Calculated properties

clean Si(111)-2×2 with adatoms, band of the antisymmetric P-H stretch of PH2 bonded to Si (one mode per cell) at the reacting site after the step PH3(g) → PH2* + H* (at an adatom and the nearest rest atom (bare Si and bare Si)), 1.5 nm² cell
functional: r2SCAN+rVV10
remark: the product may have lower forms
mean internuclear distance r of the bonds taking part in the stretch: 1.424 Å
Cartesian spring constant between the bonded atoms along the internuclear axis: 19.4 eV/Å²

α-cristobalite SiO2(101) slab bearing 4.9 single silanols (≡Si-OH) per square nanometer of surface, band of the C-C stretch of CH bonded to two C and Ru (the higher in wavenumber of 2 such; 2 modes per cell) at the reacting site after the step O-H* + RuCp2 → O-Ru(C5H5)* + CpH, 1.6 nm² surface cell
functional: GGA-PBEsol
remark: the product may have lower forms
mean internuclear distance r of the bonds taking part in the stretch: 1.440 Å